With HSE06 on r2SCAN+rVV10 geometries, we obtain for a missing O atom at the (110) 180° domain wall of ferroelectric orthorhombic HfO2 (space group Pca2₁) (with the tetragonal pattern reversed and the polar layers in register, charge +2, defect at (0.25, 0.75, 0.25) of the non-polar parent's cell, 3-fold O site, one defect per 73 Å² of wall, wall moving with oxygen crossing the cation plane) (remark: not checked against measurements; depends on the cell's width; uncorrected for its images' field, which can attract the wall) an easier-direction activation barrier for a domain-wall step across the defect of 0.274 eV, an energy barrier for the domain wall to step through the defect in the harder direction of 1.366 eV, an E_a for domain-wall motion past the defect (overall, easy direction) of 1.322 eV and an overall migration barrier of the domain wall past the defect in the harder direction of 1.366 eV.